DFT results

When an O atom (bonded to 1 In, 1 Ga and 1 Zn; to 2 In, 1 Ga and 1 Zn without the defect; 3.40 Å from the defect) at interstitial H (charge -1; as H on metal; nearest metals In at 1.9 Å, In at 1.9 Å, Zn at 2.9 Å, Ga at 3.1 Å and Zn at 3.7 Å) in a-InGaZnO4 model prepared by cooling at 270 K/ps is calculated with r²SCAN (remark: not checked against measurements; a learned potential made the glass; usually not the lowest form at this charge; without the cell's charged background, about 0.2 eV higher per unit of positive charge; with the core hole its sign may differ), the initial-state O 1s binding-energy shift (relative to its element's mean in the defect-free film) is -0.10 eV and the initial-state O 1s binding-energy shift (relative to the same atom without the defect) is -0.25 eV.